Q: What does PBEsol give for ordered CaCuP0.5As0.5(11-20) surface [P-6m2, no. 187] (8.1 Å thick)?
A: The EA is 3.07 eV.